At the DFT-LDA level, the (11-20) face of Ga2Al2P3As (#156) (9.7 Å thick) shows a calculated Eg of 1.55 eV.
At the r2SCAN meta-GGA level, the (110) face of TiWCr2N2 (#99) (8.3 Å thick) shows a calculated Eg of 0.00 eV.